We ran r2SCAN+rVV10 on BaYAgTe2S in Cmcm and found that its bulk-to-shear modulus ratio is 1.69, its speed of sound (longitudinal) is 3.79 km/s, its vt is 2.18 km/s, its average speed of sound is 2.42 km/s, its Debye temperature is 235 K and its minimum phonon thermal conductivity is 0.48 W/(m K). When Y3Zr4 in P63/m, hexagonal is calculated with DFT-r2SCAN, the ρλ along the worst axis is 23.3 ×10⁻¹⁶ Ω m². When CrFe3Pd12 in P4/mmm is calculated with DFT-HSE06, the calculated Eg is 0.0 eV. We ran r2SCAN+rVV10 on MgBeSn2As4 in I-4, tetragonal and found that its electron effective mass is 0.20 m_0.